When MoCl5 adsorbed on a full inhibitor layer of octylphosphonic acid (bound by OctPO3H2 → PC8H18O3* + ½ H2; 5.0 per nm²), less one molecule per cell, on bare TiN(100) (1.78 nm² cell) is calculated with r2SCAN+rVV10 (remark: the adsorbed precursor is ionized, so this holds only at about one per cell), the smallest separation between an Cl atom of the molecule and an H atom of an inhibitor is 2.70 Å, the Δz of the precursor's Mo from the undisturbed layer's top heavy atom, positive above it is -0.2 Å and the Q_Bader(adsorbate) is -0.58 e.
When the reaction MoCl5 → MoCl4* + Cl* at a full inhibitor layer of butanal (bound by butanal → C4H7O* + ½ H2; 6.1 per nm²) on bare Co(0001) (1.47 nm² cell) is calculated with r2SCAN+rVV10 (remark: not checked against measurements; an unconfirmed saddle; the inhibitors move aside, over an unknown barrier), the TS energy relative to separated reactants is 0.87 eV.
When tricarbonyl(trimethylenemethane)ruthenium adsorbed on a full inhibitor layer of 1,2-ethanedithiol (bound by ethanedithiol → C2H5S2* + ½ H2; 3.2 per nm²) on clean (0001) surface of ruthenium (1.57 nm² supercell, gas pressure 10 Pa) is calculated with transition-state theory on r2SCAN+rVV10 (remark: not checked against measurements; with estimated vibrations), the log₁₀ of the equilibrium fractional surface coverage of the undissociated molecule at 250 °C, reactions excluded is -9.9.
When the reaction O-[C3H9Si]* + Y(MeCp)3 → O-Y(MeCp)2* + [C3H9Si]MeCp (Y(MeCp)3 = tris(methylcyclopentadienyl)yttrium) at a full inhibitor layer of (dimethylamino)trimethylsilane (bound by SiMe3(NMe2) + H* → SiC3H9* + C2H7N; 2.5 per nm²) on amorphous HfO2 surface bearing 6.7 OH groups per nm² (1.19 nm² supercell, gas pressure 10 Pa) is calculated with transition-state theory on HSE06-D3(BJ)//r2SCAN+rVV10 (remark: not checked against measurements; from a constrained structure, not a true saddle; one patch of a glass that a learned potential made; with estimated vibrations), the log10 of the first-order rate constant for reaction of the adsorbed species, in s⁻¹, at 250 °C is -27.2.
When the reaction O-H* + Ta(NtBu)(NMe2)3 → O-Ta(NtBu)(NMe2)2* + HNMe2 (Ta(NtBu)(NMe2)3 = (tert-butylimido)tris(dimethylamido)tantalum) at a full inhibitor layer of (dimethylamino)trimethylsilane (bound by SiMe3(NMe2) + H* → SiC3H9* + C2H7N; 2.8 per nm²), less one molecule per cell, on amorphous SiO2 surface bearing 4.1 OH groups per nm² (1.45 nm² supercell, gas pressure 10 Pa) is calculated with transition-state theory on optB88-vdW//r2SCAN+rVV10 (remark: not checked against measurements; includes a rearrangement of the surface; one patch of a glass that a learned potential made; the slab has a lower form; with estimated vibrations), the log10 of the rate constant of the reverse reaction in s⁻¹ at 250 °C is 6.5 and the log10 of the reactive sticking probability at 250 °C is 0.0.
When MoF6 adsorbed on a full inhibitor layer of bis(dimethylamino)dimethylsilane (bound by SiMe2(NMe2)2 → SiC6H17N2* + ½ H2; 2.0 per nm²) on clean (110) surface of molybdenum (1.54 nm² supercell, gas pressure 10 Pa) is calculated with transition-state theory on r2SCAN+rVV10 (remark: not checked against measurements; the adsorbed precursor is ionized, so this holds only at about one per cell; with estimated vibrations), the log₁₀ of the equilibrium fractional surface coverage of the undissociated molecule at 400 °C, reactions excluded is 0.0.
When tricarbonyl(cycloheptatriene)molybdenum adsorbed on a full inhibitor layer of butylphosphonic acid (bound by BuPO3H2 → PC4H10O3* + ½ H2; 5.4 per nm²) on bare W(110) (1.48 nm² cell) is calculated with r2SCAN+rVV10, the minimum molecule–inhibitor H–H distance is 2.23 Å, the Δz of the precursor's Mo from the undisturbed layer's top heavy atom, positive above it is 2.3 Å and the Q_Bader(adsorbate) is -0.26 e.
We ran transition-state theory on rev-vdW-DF2//r2SCAN+rVV10 on HfCl4 adsorbed on a full inhibitor layer of butylsilane (bound by SiH3(nBu) → SiC4H11* + ½ H2; 6.1 per nm²) on clean (111) surface of copper (1.48 nm² supercell, gas pressure 10 Pa) (remark: not checked against measurements; with estimated vibrations) and found that its log₁₀ of the equilibrium fractional surface coverage of the undissociated molecule at 250 °C, reactions excluded is -10.6.
When the reaction O-H* + HfCl4 → O-HfCl3* + HCl at a full inhibitor layer of trimethoxy(propyl)silane (bound by Si(nPr)(OMe)3 + H* → SiC5H13O2* + CH4O; 2.0 per nm²), less one molecule per cell, on amorphous WO3, OH coverage 4.1 nm⁻² (native WOx model) (1.46 nm² supercell, gas pressure 10 Pa) is calculated with transition-state theory on optB88-vdW//r2SCAN+rVV10 (remark: not checked against measurements; an unconfirmed saddle; one patch of a glass that a learned potential made; other bonds change too; with estimated vibrations), the log10 of the rate constant of the reverse reaction in s⁻¹ at 250 °C is 7.4.
When the reaction Mo(NMe2)3* + H2 → MoH(NMe2)2* + HNMe2 on amorphous MoO3 with 4.1 OH per nm² (a model of molybdenum's native oxide), carrying the product of O-H* + Mo(NMe2)4 → O-Mo(NMe2)3* + HNMe2 (1.46 nm² supercell, gas pressure 10 Pa) is calculated with transition-state theory on optB88-vdW//r2SCAN+rVV10 (remark: not checked against measurements; a spin crossing wasn't calculated; its electronic state is in doubt; one patch of a glass that a learned potential made; the precursor's own reaction is doubtful), the log10 of the rate constant of the reverse reaction in s⁻¹ at 250 °C is 4.6 and the log10 of the reactive sticking probability at 250 °C is -12.4.
When the reaction [C8H17O3P]H* + Ru(EtCp)2 → [C8H17O3P]Ru(EtCp)* + EtCpH (Ru(EtCp)2 = bis(ethylcyclopentadienyl)ruthenium) at a full inhibitor layer of octylphosphonic acid (bound by OctPO3H2 + NH2* → PC8H18O3* + NH3; 4.3 per nm²), less one molecule per cell, on non-crystalline Si3N4 with 4.3 surface NH2 and 4.3 surface NH per square nanometer (1.16 nm² supercell, gas pressure 10 Pa) is calculated with transition-state theory on rev-vdW-DF2//r2SCAN+rVV10 (remark: not checked against measurements; from a constrained structure, not a true saddle; its edge-sharing tetrahedra may be unusually reactive; one patch of a glass that a learned potential made; the product can fall back, so it assumes a further step that takes 1 s; the reference layer relaxed to a lower form; the separated products may be too high; the slab has a lower form; with estimated vibrations), the log10(r_net / s⁻¹) per site at 150 °C, competing reactions neglected is -28.1, the log10(r_net / s⁻¹) per site at 250 °C, competing reactions neglected is -22.9 and the log10(r_net / s⁻¹) per site at 350 °C, competing reactions neglected is -18.6.
We ran transition-state theory on optB88-vdW//r2SCAN+rVV10 on the reaction Si-H* + MoOCl4 → Si-Cl* + MoHOCl3 on Si0.5Ge0.5(100)-(2×1) with the dangling bond of each dimer atom saturated by one H (1.22 nm² supercell, gas pressure 10 Pa) (remark: r2SCAN+rVV10 missed its lab check on sticking probabilities; a higher saddle may lie on the way; a lower path may exist; an electron probably moves on adsorption; one random arrangement of the alloy) and found that its log10 of the first-order rate constant for reaction of the adsorbed species, in s⁻¹, at 250 °C is 3.0.